S substituting for N (site 2 of 2) in Ta2WCN2 [P1] (1 in 12) was studied in r²SCAN, where its substitution energy equals 3.4 eV.
a La5P4Sb(100) slab [C2/m] (12.4 Å film) was studied in PBEsol, where its calculated band gap equals 0.0 eV.
Cu3ZnAl2 [Imma] was studied in PBEsol, where its volume equals 13 Å³/atom.
Within r²SCAN+SOC, a HfTi3P2(100) slab [I4mm] (3.6 Å film) (remark: doubtful: it includes the strain energy of another functional's geometry) is found to have a surface energy of 2.1 J/m2.
Within HSE06, a neutral In vacancy defect (site 1 of 2) in Y2In3Al3N8 [P-4] (32-atom cell, from the pure elements) (remark: doubtful: it includes the strain energy of another functional's geometry) is found to have a defect formation energy of 4.6 eV.
Within MACE-MPA-0 (machine-learned potential), a ZrAg4(110) slab [I4/m] (13.9 Å film) is found to have a surface energy of 1.0 J/m2.
a Hf5MoRu4(101) slab [P4/mmm] (6.3 Å film) was studied in HSE06 (remark: doubtful: it includes the strain energy of another functional's geometry), where its surface energy equals 2.9 J/m2.
Within PBEsol, a Hg-on-Al substitution (site 4 of 4) in Ag3Al4 [R3m] (1 in 16) is found to have a density of states within about 0.4 eV of the Fermi level of 0.276 states/eV per atom.
RbKCdO2 [I4mm] was studied in SevenNet-l3i5 (machine-learned potential) (remark: without LO-TO splitting), where its top optical phonon equals 603 cm-1.
Within PET-MAD-S 1.6 (machine-learned potential), a Cd-on-Ga substitution (12-fold site) in YCu4Ga6 [P-6m2] (1 in 18) is found to have a substitution energy of 0.4 eV.
Within r²SCAN, a Tl-on-Al substitution in FePd6Al [P4/mmm] (1 in 4) is found to have a density of states within about 0.4 eV of the Fermi level of 0.687 states/eV per atom, a spin polarisation near the Fermi level of -18.33 %, a net spin moment of the cell of 18.43 μB and a largest spin moment on one atom of 3.592 μB.
Within LDA, a Li2TlCl3(010) slab [Immm] (12.8 Å film) is found to have an electron affinity of 3.3 eV.